Calculated properties

At the rev-vdW-DF2 level, MoOCl4 on NH-precovered Mo(110) (5.3 NH/nm²) (A = 1.12 nm²) (remark: the layer rearranges into a higher form than its reference, and a lower one may exist; a pose with a barely broken bond is lower; an adsorbed state may be short-lived; it may split as it lands) shows a net Bader charge on the adsorbate of -2.37 e, a work function change on adsorption of 1.24 eV and a highest harmonic wavenumber of the adsorbate of 477 cm-1. At the GGA-PBEsol level, Al-doped rutile TiO2 with 2 Al replacing Ti and 1 O vacancy per 16 formula units (P1 configuration, lowest in energy of those found, (101) film with biaxial strain η = +2%, ideal rutile setting, single domain at T = 0 K and constant strain) (remark: the same calculation in r2SCAN+rVV10 missed its lab check; the rutile cell can't hold a distortion that may lower it; for one orientation of the dopants; seems to include a switch that may be irreversible; the cell is polar, so this may be a frozen ferroelectric's response; undoped rutile TiO2 comes out much too soft) shows a permittivity between fields of ±1 MV/cm (normal to the film) of 244, a polarization induced by 1 MV/cm (normal to the film, in the stiffer sense) of 9.20 μC/cm² and an energy density stored at 1 MV/cm (normal to the film, in the stiffer sense) of 4.18 J/cm³. According to r²SCAN+rVV10, a surface Hf atom (bonded to 6 O, and to N of the adsorbate; 1.8 Å below the adsorbate-free surface's top heavy atom; one of 2 alike) beside the adsorbed product of the step O-Hf(NEtMe)3* + O3 → O-Hf(NEtMe)2(NMeCHMe-OOOH)* (earlier: Hf(NEtMe)4 binds at O-H and loses NEtMe as HNEtMe) on hydroxylated m-HfO2(-111) with terminal and bridging OH coverages of 2.3 and 2.3 nm⁻² (0.76 nm⁻² coverage) (remark: the product may have lower forms) has a shortest bond length Hf-O of 2.05 Å, a longest bond length Hf-O of 2.28 Å and a bond length Hf-N (to the adsorbate) of 2.47 Å. At the r²SCAN level, an O atom (bonded to 2 In and 1 Ga; to 3 In and 1 Ga without the defect; 2.91 Å from the defect) at interstitial H (charge -1; as a hydroxyl; nearest metals Zn at 2.4 Å, Ga at 2.6 Å, In at 2.6 Å, In at 2.9 Å and Zn at 3.2 Å) in amorphous InGaZnO4 (a-InGaZnO4) (remark: such values missed their lab check; a learned potential made the glass; it may ionize in a larger cell; metals trap two of the electrons, and in HSE06 such forms are almost never as stable as charge +1; includes a lasting rearrangement of the glass) shows a quadrupole coupling C_Q of ¹⁷O of 4.35 MHz and a field-gradient asymmetry η of 0.52. According to r²SCAN+rVV10, Hf(OiPr)4 adsorbed on α-cristobalite SiO2(101) with 4.9 single silanols per nm² (associative (non-dissociative) adsorption at 0.61 nm⁻²) (remark: at best metastable, as a reacted form is lower in r2SCAN+rVV10) has a shortest bond from adsorbate Hf to surface O of 2.38 Å, a shortest hydrogen bond (O-H···O, from the surface's H to the acceptor) of 1.63 Å, a largest change in Hf-O bond length on adsorption of 0.099 Å and a largest change in C-O bond length on adsorption of 0.029 Å. According to PBE0-D3(BJ)/SMD//B3LYP-D4, the silicon nitride wet-etch step in which aqueous H3O⁺ breaks the Si-N bond of the model cluster Si(NHSiH3)(OH)2-NHSiH3 by acid hydrolysis (microsolvated by 3 extra waters, 1 mol/L etchant, associative route) (remark: this method missed its lab check; no saddle was found, so a constrained structure stands in for it) has a Gibbs energy of the fourth transition state relative to the separated reactants (Si-N breaks, 25 °C) of 15.2 kJ/mol. According to HSE06 on r²SCAN+rVV10 geometries, wurtzite GaN co-doped with Mg (25% of cation sites) and Si (25% of cation sites) (zero stress, one Ga24Mg12Si12N48 SQS supercell, best unconstrained minimum-energy path found for switching 48 f.u.) has a theoretical band gap (at the transition state) of 2.92 eV. According to HSE06 on r²SCAN geometries, an In atom (bonded to 5 O; 2.62 Å from the defect) at an O vacancy (charge +2; the missing O was bonded to 2 In, 1 Ga and 1 Zn; nearest metals In at 1.9 Å, Zn at 2.0 Å, Ga at 2.4 Å, In at 2.6 Å and Zn at 3.2 Å) in amorphous 1:1:4 indium-gallium-zinc oxide (remark: such values missed their lab check, which had only other elements; a learned potential made the glass) has a quadrupole coupling C_Q of ¹¹⁵In of -491 MHz. According to r²SCAN, tetragonal P42/nmc HfO2 with Mg substituting 6.25% of the cation sites and charge-compensating vacancies on 3.12% of the O sites (Hf30Mg2O62 SQS supercell, one configuration, matched to the polar phase's (111) plane at 0% biaxial strain, own lowest-energy orientation) (remark: the same calculation in r2SCAN+rVV10 missed its lab check; the tetragonal cell is distorted, and is tetragonal only on average) has a mean static permittivity (at fixed strain) of 49.3, a static permittivity normal to the film (at fixed strain, with its fourfold axis at about 55° to the film's normal) of 50.2, a lowest principal static permittivity (at fixed strain) of 19.1, a middle principal static permittivity (at fixed strain) of 34.5 and a highest principal static permittivity (at fixed strain) of 94.2. At the ωB97M-V/SMD//B3LYP-D4 with no outer waters level, the conversion of singlet distorted octahedral [CrO2Cl2(H2O)2] to singlet trigonal bipyramidal [CrO2Cl2(H2O)] in aqueous solution (water gained or lost referenced to the liquid) (remark: not checked against measurements) shows a standard Gibbs energy change at 25 °C of -3.3 kJ/mol. According to B2GP-PLYP-D3(BJ)//ωB97X-D3(BJ), the gas-phase dissociative electron attachment e⁻ + GaMe2(NiPr2) → GaMe(NiPr2) + CH3⁻ (remark: not checked against measurements) has a thermochemical threshold energy at 0 K of 3.27 eV. At the r²SCAN+rVV10 level, Si2Cl6 on NH2/H-terminated Si(100)-(2×1), one of each per dimer, with the NH2 groups all on one side of the dimer row (associative (non-dissociative) adsorption at 0.85 nm⁻²) shows a shortest bond from adsorbate Si to surface N of 1.95 Å, a largest change in Si-Cl bond length on adsorption of 0.095 Å and a largest change in Si-Si bond length on adsorption of 0.037 Å. At the r²SCAN level, an O atom (bonded to 4 In; 3.47 Å from the defect) at interstitial H (charge +1; as a hydroxyl; nearest metals Zn at 2.2 Å, Ga at 2.5 Å, In at 2.6 Å, In at 2.9 Å and In at 2.9 Å) in amorphous In-Ga-Zn oxide (In:Ga:Zn = 3:1:2) (remark: such values missed their lab check; a learned potential made the glass) shows a quadrupole coupling C_Q of ¹⁷O of -2.45 MHz and a field-gradient asymmetry η of 0.59. According to ωB97X-D3(BJ), the transition state of the gas-phase reaction SiCl(CH3)3 + Si(OH)(OSiH3)3 → Si(CH3)3(OSi(OSiH3)3) + HCl (singlet path; second reactant: a molecular model of a lone silanol; surface modeled: silica) has a H-Cl distance (forming bond) of 2.00 Å and a H-Cl Mayer bond order (forming bond) of 0.16. According to B2GP-PLYP-D3(BJ)//ωB97X-D3(BJ), gaseous MoCl3(NMe2) (name: trichloro(dimethylamido)molybdenum) (remark: the singlet is spin-contaminated, so the true gap is probably about twice this) has an electronic energy of the singlet relative to the triplet of 0.28 eV. At the scalar-relativistic r²SCAN level, the isolated neutral Zn–Mo diatomic system (lowest unrestricted SCF solution located) shows an expectation value of S² (0.7 Å apart) of 2.02, an expectation value of S² (0.8 Å apart) of 2.02, an expectation value of S² (0.9 Å apart) of 2.01, an expectation value of S² (1 Å apart) of 2.01, an expectation value of S² (1.1 Å apart) of 2.01 and an expectation value of S² (1.2 Å apart) of 2.06. At the RPBE on rescaled rev-vdW-DF2 geometries level, outward diffusion of N at the Rh(100) surface (1.7 N atoms/nm², from its most stable site 2.15 to 4.3 Å deep to that up to 2.15 Å deep) shows an overall barrier (without zero-point energy) of 1.25 eV. At the ωB97M-V//ωB97X-D3(BJ) level, gaseous Mg(NH2) (name: amidomagnesium) shows a Mg 3s share of the extra electron's orbital in the relaxed anion of 77 %, a N 2s share of the extra electron's orbital in the relaxed anion of 5 %, a N 2p share of the extra electron's orbital in the relaxed anion of 4 %, a share of the extra electron's orbital in the relaxed anion that lies outside the free atoms' occupied shells of 14 % and a root-mean-square radius of the extra electron's orbital in the relaxed anion of 2.5 Å. At the r²SCAN+rVV10 level, the reaction Ta(NMe2)5 → C10H29N5Ta* + H* (by C-H scission; Ta(NMe2)5 = pentakis(dimethylamido)tantalum) on clean Ru(0001) surface (supercell area of 1.01 nm²) (remark: not checked against measurements) shows a reaction energy (from the separated reactants to the adsorbed products, with the surface annealed) of -3.26 eV. According to r²SCAN, a hydroxyl's H at interstitial H (charge +1) in amorphous 5:1:3 indium-gallium-zinc oxide (remark: such values missed their lab check, which had only other elements; a learned potential made the glass; some sites aren't minima in HSE06; some sites include a lasting rearrangement of the glass) has a size of the quadrupole coupling C_Q of ²H (mean over 16 sites) of 0.228 MHz, a size of the quadrupole coupling C_Q of ²H (lowest of 16 sites) of 0.180 MHz, a size of the quadrupole coupling C_Q of ²H (highest of 16 sites) of 0.301 MHz, a scatter (1σ) of the size of the quadrupole coupling C_Q of ²H (over 16 sites) of 0.047 MHz, a size of the quadrupole coupling C_Q of ²H (mean over the 6 sites where its O is bonded to 2 In and 1 Zn) of 0.246 MHz and a size of the quadrupole coupling C_Q of ²H (mean over the 5 sites where its O is bonded to 3 In) of 0.220 MHz. At the r²SCAN+rVV10 level, the reaction SiH3(g) + H* → SiH4(g) (abstraction by a radical) at a surface Si atom on H-covered 4H-SiC(0001) (0.98 nm² cell) shows a Bader charge of the reacting H atom at the transition state of -0.52 e. According to CCSD(T)//ωB97X-D3(BJ), the reaction Pd(CO)2(g) + e⁻ → Pd(CO)⁺(g) + CO(g) + 2e⁻ (remark: not checked against measurements) has a thermochemical threshold energy at 0 K of 10.00 eV. At the r²SCAN ΔSCF on r²SCAN+rVV10 geometries level, a C atom (bonded to 3 H and C; one of 3 alike) of intact adsorbed tBuCOOH on clean Cu(111) surface (1.14 nm⁻² coverage) (remark: its lab check passed, but had no case like this; the hole is probably overscreened in this small cell) shows a core-level C 1s binding energy (from the Fermi level, calibrated to one measured line) of 285.09 eV. According to r²SCAN+rVV10//PBE0-D3(BJ), the gas-phase reaction SiBr2(CH3)2 → SiBr(CH2)(CH3) + HBr (remark: not checked against measurements) has a reaction enthalpy at 298 K of 327.2 kJ/mol. According to rev-vdW-DF2, atomic H adsorbed on Si-terminated CoSi2(111) precovered with 1.3 Co(Cp) per nm² (A = 1.49 nm²) (remark: this method missed its lab check on clean surfaces; the clean surface's cell may differ in width) has a change in adsorption energy from the clean surface (positive if weaker) of 0.06 eV. According to r²SCAN on r²SCAN+rVV10 geometries, a C atom (bonded to 3 H and C; one of 2 alike) of intact adsorbed Ru(EtCp)2 on bare m-ZrO2(-111) surface (0.75 nm⁻² coverage) has a Bader charge of C (ground state) of 0.01 e, a Bader charge of C (with the core hole, counting its charge) of -1.11 e, an adsorbate's gain of Bader electrons with the core hole (which overstates the charge transfer) of 0.07 and a range of the initial-state C 1s shifts over the like atoms (highest less lowest) of 0.20 eV. At the PBE0-D3(BJ) level, the gas-phase reaction Ru3(CO)12 → Ru3(CO)11 + CO (remark: the same calculation in ωB97M-V missed its lab check) shows a reaction enthalpy at 298 K of 165.5 kJ/mol and a reaction entropy at 298 K and 1 bar of 170 J/(mol K). According to RPBE//r²SCAN+rVV10, the etch step *Al + *OH + HF(g) + NH3(g) → *Al-F + H2O(g) + NH3(g) (HF turning OH into H2O, with NH3 as the proton's relay) on amorphous Al2O3 with an OH coverage of 7.2 nm⁻² (cell area 1.11 nm²) (remark: not checked against measurements; one patch of a glass that a learned potential made; other bonds change too; the surface is metastable, as it has a lower form) has a reaction energy (from the separated reactants to the separated products, at the best site found) of -0.75 eV. At the r²SCAN + one-dimensional multiphonon theory with HSE06 coupling level, interstitial Zn in zinc-blende SiGe in F-43m (an ordered alloy, net spin 1 μB at charge +1 and 0 μB at charge 0) (remark: other routes probably dominate; such values missed their lab check badly, and real capture can be far faster) shows a direct multiphonon capture cross-section at 300 K (hole capture at charge 0) of 1.9e-22 cm². According to optB88-vdW//rev-vdW-DF2, the reaction CHNH2* → NH2* + CH* on Co(0001) (remark: the same calculation in rev-vdW-DF2 missed its lab check) has an activation barrier from the adsorbed reactant of 0.73 eV.